Simulation summary

At the r²SCAN+rVV10 level, a single Ta adatom at a densely packed step edge of Ir(100) shows a shortest distance to an Ir atom at the bottom of the step of 2.50 Å, an AIM atomic charge at the step's foot of 1.44 e and a Hirshfeld local magnetic moment magnitude at the bottom of the step of 0.00 μB.

According to PBEsol, a single Co adatom on one layer of pseudomorphic Ir on Rh(111) (remark: the added element's arrangement is assumed) has a nearest-neighbor Ir distance at the saddle point of the minimum-barrier hop of 2.29 Å, an adatom z coordinate at the saddle point of the easiest hop, with the clean surface's topmost atom at z = 0 of 1.81 Å, a net atomic charge from Bader analysis at the saddle of the easiest hop of 0.39 e and a Hirshfeld spin moment (absolute value) of the diffusing adatom at the top of the lowest hopping barrier of 1.93 μB.